Simulation summary

We ran one-shot HSE06 on r²SCAN+rVV10 orbitals and geometries on a slab model of the tetragonal HfO2 (101) surface (P42/nmc, free-standing, 5 cation layers) (indexed using lattice parameters 3.6, 3.6 and 5.2 Å, applied biaxial strain of -1.5%, nothing adsorbed) (remark: this method missed its lab check; the k-mesh can miss a band edge) and found that its bulk-referenced ionization potential (average of the two surfaces) is 8.46 eV.
We ran HSE06 on r²SCAN+rVV10 geometries on an unsupported (100) nanosheet comprising 6 cationic layers of antipolar Pbca-ZrO2 (indices for (a, b, c) = (10.1, 5.3, 5.1) Å, 2 NH3(ads) per 27 Å² on each side) (remark: this method missed its lab check; sensitive to the arrangement of H; the k-mesh can miss a band edge) and found that its bulk-referenced ionization potential (average of the two surfaces) is 5.33 eV.
We ran one-shot HSE06 on r²SCAN+rVV10 orbitals and geometries on an isolated slab with 6 metal-atom layers built from bulk P21/c Hf0.5Zr0.5O2 in the (100) orientation (clean slab, biaxial strain ε = -3%, Hf planes alternating with Zr planes) (remark: this method missed its lab check; the k-mesh can miss a band edge) and found that its bulk-referenced ionization potential (average of the two surfaces) is 8.49 eV.